DFT results

With DFT (r2SCAN), we obtain for orthorhombic Sr₃Ir₄Si₄ in Immm, No. 71 an Im ε_inter at ħω = 3 eV of 9.7 and an Im ε_inter at ħω = 5 eV of 5.3.